compound  functional  remark  distance to the closest Co atom at the energetically most favorable site [Å]  zad − z_top(clean) at the lowest-energy site [Å]  net Bader charge at the lowest-energy adsorption site [e]  magnitude of the Hirshfeld atomic spin population N↑ − N↓ of the adatom at the minimum-energy site [Bohr magnetons]
single adsorbed Co atom on Co(0001) surface-alloyed with Cu to 25% of the top layer  RPBE  the added element's arrangement is assumed  2.28  1.52  0.06  2.16
a single Cu adatom on Cu(111) with Co in a quarter of its top layer  DFT (PBEsol)  the program warned about an electronic state; the added element's arrangement is assumed  2.28  1.78  0.04  0.03